First-principles data

## initially bare amorphous InGaZnO4, after adsorbing 7.7 HBr per nm², 1.16 nm² cell
r2SCAN+rVV10 results
remark: a rebuilt layer, which a real surface needn't reach; from a provisional projection; one patch of a glass that a learned potential made
average Zn-O back-bond ICOHP before surface modification (bonds that stay intact, surface Zn that receives 1 added Br): -2.09 eV
mean ICOHP of the intact Zn–O back bonds after modification, for surface Zn bonded to 1 added Br: -1.91 eV